Simulation summary

Within hybrid DFT (HSE06), Y on Hf's site near the interface of monoclinic HfO2(001) on amorphous SiO2 (0.9 Å into the monoclinic HfO2 from interface 2, at a site bonded to 7 O) (remark: one site in one model; a metastable level; this method missed its lab check) is found to have an optical charge-transition level (0 → -1) above EV of m-HfO2 of 3.14 eV, a structural relaxation energy after vertical charging, q = 0 to q = -1 of 1.69 eV, an optical charge-transition level (-1 → 0) above EV of m-HfO2 of 0.19 eV, a structural relaxation energy after vertical charging, q = -1 to q = 0 of 1.27 eV and an offset ΔQ of the potential energy minima in the configuration coordinate diagram, 0/-1 of 3.5 amu^½ Å.